DFT results

According to DFT (r2SCAN), Cd₂AlIn₃Se₈ in R-3m has a formation energy from the elements of -0.76 eV/atom.
According to vdW-DF-cx, RhPtAg₂Al₄ in P4mm (remark: doubtful: it includes the strain energy of another functional's geometry) has a formation energy from the elements of -0.49 eV/atom.
At the DFT (PBEsol) level, K2SrMnV2O8 in P-3m1 shows a formation energy from the elements of -2.40 eV/atom.
At the DFT (r2SCAN) level, SrMgAg₄Sn₂ in R-3m shows a formation energy from the elements of -0.21 eV/atom.
According to vdW-DF3-opt1, Pb₂Sn₂SeTe₃ in C2/m (remark: doubtful: it includes the strain energy of another functional's geometry) has a formation energy from the elements of -0.38 eV/atom.
According to DFT (PBEsol), AgIn₃As₂S₂ in P-4m2 has a formation energy from the elements of -0.30 eV/atom.
According to DFT (PBEsol), Ti₃Rh₂Cu in P-3m1 has a formation energy from the elements of -0.53 eV/atom.
At the rev-vdW-DF2 level, Sc2Mg3Ge in Pm (remark: doubtful: it includes the strain energy of another functional's geometry) shows a formation energy from the elements of -0.18 eV/atom.
At the PET-MAD-S 1.6 (machine-learned potential) level, Be₂Cd₃SSe₄ in I-4m2 shows a formation energy from the elements of -0.79 eV/atom.
At the rev-vdW-DF2 level, HfTiZr₂S₈ in C2 shows a formation energy from the elements of -1.64 eV/atom.
According to BEEF-vdW, AgAlTiTe4 in I-4 has a formation energy from the elements of -0.37 eV/atom.
At the DFT (r2SCAN) level, In₃GaAl₃Sb₇ in R3m shows a formation energy from the elements of -0.23 eV/atom.
At the N12 level, SrOs₂O₆ in P6₃/mcm shows a formation energy from the elements of -1.38 eV/atom.
At the DFT (r2SCAN) level, CrSi in Pm-3m (remark: doubtful) shows a formation energy from the elements of 0.03 eV/atom. When CrSi (P213) is measured, the formation enthalpy is -53.3 kJ/mol (298 K, Knudsen effusion mass spectrometry).
At the LAK level, K₅HF₄ in R-3m (remark: doubtful: it includes the strain energy of another functional's geometry) shows a formation energy from the elements of -2.48 eV/atom.
According to MACE-MPA-0 (machine-learned potential), CoSn₂ in I4/mcm has a formation energy from the elements of -0.07 eV/atom.
According to DFT (r2SCAN), VCo₆Ge₆ in P6/mmm has a formation energy from the elements of -0.07 eV/atom.
According to DFT (r2SCAN), CaPbSeS in P4mm has a formation energy from the elements of -1.52 eV/atom.
According to DFT-LDA, Zn6SSe2Te3 in Pmm2 (remark: doubtful: it includes the strain energy of another functional's geometry) has a formation energy from the elements of -0.53 eV/atom.
At the DFT (PBEsol) level, CuAgHgSnTe₄ in I-4 shows a formation energy from the elements of -0.09 eV/atom.
At the DFT (r2SCAN) level, YAlSi₂ in P-3m1 shows a formation energy from the elements of -0.50 eV/atom.
According to DFT-LDA, Zr₂V₃Cr in R-3m (remark: doubtful: it includes the strain energy of another functional's geometry) has a formation energy from the elements of 0.03 eV/atom.
According to DFT (r2SCAN), Ca₂WO₄ in I4/mmm has a formation energy from the elements of -2.66 eV/atom.
At the hybrid DFT (HSE06) level, CuS in C2/m (remark: doubtful: it includes the strain energy of another functional's geometry) shows a formation energy from the elements of -0.11 eV/atom. When CuS (P63/mmc) is measured, the formation enthalpy is -53.1 kJ/mol (298 K).